formula, symmetry, system, functional, unit-cell parameter a [angstrom], cell parameter along the c axis [angstrom], average of the 4 shortest interatomic distances from the doping site [angstrom], change in cell volume per atom [%]
alpha-trisilicon tetranitride, "P31c, trigonal", "Si-site B (site 2 of 2), site fraction 1/12", DFT-PBEsol, 7.713, 5.555, 1.599, -2.734